DFT results

| Compound | Space group | Case | Method | Remark | Result |
|---|---|---|---|---|---|
| Sc₂HfIr₂ | P3̄m1, #164 | - | PET-OMAD-S (machine-learned potential) | - | Hill shear modulus 52.82 GPa; VRH Young's modulus 140.8 GPa; elastic tensor component C11 218.2 GPa; elastic tensor component C12 109.8 GPa; elastic tensor component C13 109.1 GPa; elastic tensor component C33 180.2 GPa |
| CuCo₃Ni₂S₈ | R3m, #160 | neutral Cu-on-Co antisite (CuCo), 28-atom cell, from the pure elements | PET-OMat-S (machine-learned potential) | - | defect formation enthalpy ΔH_f 1.4 eV |
| B2 VRu | Pm3̄m, #221 | Ge atom occupying a vanadium lattice site (Ge_V), 1 in 16 | DFT-r2SCAN | doubtful | substitutional energy -1.5 eV |
| ScAlGe(100) surface | P4/nmm, #129 | 3.9 Å film | DFT-PBEsol | - | work function Φ 4.0 eV |
| Ag₂Cu₇ | R3̄, #148 | Au atom occupying a Cu lattice site (AuCu) (next to 6 Ag and 6 Cu), 1 in 28 | DFT-PBEsol | - | near-Fermi-level density of states (DOS, window half-width ≈ 0.4 eV) 0.298 states/eV per atom |
| Ba₂AuP | R3̄m, #166 | - | DFT-PBEsol | - | E_form -0.8 eV atom⁻¹ |
| TaCo2In | Fm-3m | (110) surface, 6.4 Å film | DFT-PBEsol | - | work function Φ 4.6 eV |
| BaCa2Au2 | Cmc21 | neutral Ca-on-Ba antisite, 30-atom cell, from the pure elements | DFT-HSE06 | doubtful: it includes the strain energy of another functional's geometry | defect formation enthalpy ΔH_f 0.1 eV |